hybrid DFT (HSE06) gives a substitutional sulfur impurity at the arsenic site (site 2 of 2) in tetragonal In$_8$N$_3$As$_5$ (I$\bar{4}$m2) (1 out of 10) a substitution energy E$_{sub}$ of -1.32 eV.
DFT-PBEsol gives Nb3MoRu2 (P4/mmm) (remark: doubtful) an electronic density of states near the Fermi level (within about 0.2 eV) of 0.778 states/eV per atom.
DFT-PBEsol predicts that a (10$\bar{1}$0)-oriented rhombohedral CoPtF$_6$ surface (R$\bar{3}$) (4.3 Å thin film) has an E$_{vac}$ − E$_F$ of 7.58 eV.
DFT (r2SCAN) gives a substitutional zirconium impurity at the titanium site in tetragonal TiWNiCu (P4mm) (with 12.5% zirconium) an electronic density of states near the Fermi level (within about 0.4 eV) of 0.762 states/eV per atom, a spin polarisation near the Fermi level of 8.43 %, a total spin moment m$_s$ of the cell of 5.302 Bohr magnetons and a maximum site-projected spin moment of 0.593 Bohr magnetons.
r2SCAN+D3(BJ) predicts that monoclinic Zr$_2$Sn$_2$S$_7$Se (Pm) has a cell length a of 5.955 angstrom, a unit-cell edge length b of 7.341 angstrom and a lattice parameter c of 6.465 angstrom.
HISS gives the (0001) surface of TaRh3 (P63/mmc) (6.6 Å film) an E$_{vac}$ − E$_F$ of 4.93 eV.
PET-OMAD-S (machine-learned potential) gives a (10$\bar{1}$0)-oriented hexagonal YCuPb surface (P6$_3$mc) (7.9 Å thin film) an E$_{surf}$ of 1.37 J m⁻².
vdW-DF-C09 gives a (100)-oriented orthorhombic Pd$_3$Se$_2$ surface (Cmcm) (3.6 Å thin film) an E$_{vac}$ − E$_F$ of 5.07 eV.